{"formula": "Al4Cu2Pt", "sg": "Cmmm, No. 65", "xc": "PET-OMAD-S (machine-learned potential)", "remark": "without LO-TO splitting", "highest optical phonon frequency at Γ [cm^-1]": 367}